Computed values

compound, space group, case, theory, remark, formation energy [eV/atom]
Al3PAs2, Immm, -, rVV10, -, -0.2
Ti3As, Pm-3n, -, RPA@r²SCAN, -, -0.5
Rb2NaZnF6, Fm-3m, -, MS0, -, -2.4
HgCdMg4Se6, P1, -, WC, doubtful: it includes the strain energy of another functional's geometry, -0.9
VSi, P213, -, MS2, doubtful: it includes the strain energy of another functional's geometry, -0.4
Bi2Au3KRb2, R-3m, -, r2SCAN meta-GGA, -, -0.4
AuAgNa2S2, P-6m2, -, SCAN, doubtful: it includes the strain energy of another functional's geometry, -0.7
TiReS4, P-3m1, -, r²SCAN+rVV10, doubtful: it includes the strain energy of another functional's geometry, -0.9
In2AlP3, Cmcm, -, r2SCAN meta-GGA, doubtful: it includes the strain energy of another functional's geometry, -0.2
CoAl7MoRu2, Cm, -, DFT (PBEsol), -, -0.4
GaInAg2Te4, I-42m, -, r2SCAN meta-GGA, -, -0.3
SiSb2Te4, R3m, "R3m-type order, 10% pairs of dissimilar atoms", SCAN+rVV10, doubtful: it includes the strain energy of another functional's geometry, 0.0
GaRu8, I4/mmm, -, MACE-MPA-0 (machine-learned potential), -, 0.0
SrGe4Se4S, Immm, -, r2SCAN meta-GGA, -, -0.5
Sn4Ga3AlO14, P1, -, r2SCAN meta-GGA, doubtful: it includes the strain energy of another functional's geometry, -2.0
Ag4HfSc5, P4/mmm, -, DFT (PBEsol), -, -0.2
HfCrAu6, P4/mmm, -, DFT-LDA, not the ground state; doubtful: it includes the strain energy of another functional's geometry, 0.0
Ti3W2C5, R-3m, -, RPA@r²SCAN, -, -0.5
Ba2CdSe2F2, P-4m2, -, r2SCAN meta-GGA, -, -2.7
Ru3Ir2Cu2, R-3m, -, r2SCAN meta-GGA, -, 0.1
Sn2LaCsO6, P4/mmm, -, vdW-DF, doubtful: it includes the strain energy of another functional's geometry, -2.1
Ni3Co3Ge2Si2, Cm, -, DFT (PBEsol), -, -0.3
TiWS4, Cm, -, rev-vdW-DF2, -, -1.1
NbScSr2O6, Fm-3m, -, DFT-LDA, -, -3.5
Au4TeSeS6, P1, -, DFT-LDA, doubtful: it includes the strain energy of another functional's geometry, 0.1
LaZnPO, R-3m, -, HSE06 hybrid DFT, doubtful: it includes the strain energy of another functional's geometry, -2.0
Ni2Ru3Mo5, Cm, -, r²SCAN+rVV10, -, 0.1
Pt6Co5, Immm, -, PET-OMat-S (machine-learned potential), -, 0.0
MnGaAl, P42/mmc, -, BEEF-vdW, -, -0.2
Co4NiAg3, R-3m, -, AM05, doubtful: it includes the strain energy of another functional's geometry, 0.4
Zr2VNi3, R-3m, -, DFT-LDA, -, -0.3
LiGdS2, R-3m, -, DFT (PBEsol), -, -1.9